First-principles data

bare Si(100), with buckled dimers (p(2×2)), surface Si atom (bonded to 3 Si, and to O of the adsorbate; 0.4 Å below the adsorbate-free surface's top heavy atom) beside reacted Si(OEt)4 (split into C6H15O3Si (on Si) and C2H5O (on Si)), coverage 0.85 per nm² by r2SCAN+rVV10 (remark: other products may be lower) -> lower end of the Si–Si bond-length range 2.34 Å, upper end of the Si–Si bond-length range 2.41 Å, Si–O(ads) bond length 1.83 Å